Calculated properties

3C-SiC:NV⁻ (side Sn, back Ge, strain ε = (+2%, +2%, 0%)) by r²SCAN energies of spin-polarised determinants → zero-spin state above the triplet 0.13 eV